First-principles data

Si3Ge6C (R3m) was studied in PBEsol, where its mean atomic volume equals 20 Å^3/atom.

Within HSE06, CsCuC2 (P4_2/mmc, No. 131) is found to have a mean atomic volume of 29 Å^3/atom.